Calculated properties

Within VASP (PBEsol with hybrid band edges), GaAs with 32% AlAs, doped with 10^20.4 cm⁻³ Mg, grown at 900 °C with anion share 0.5 is found to have a log₁₀(p/cm⁻³) of 18.87, an E_A − E_V of 0.0323 eV and a supersaturation of the dopant of 0.328 eV.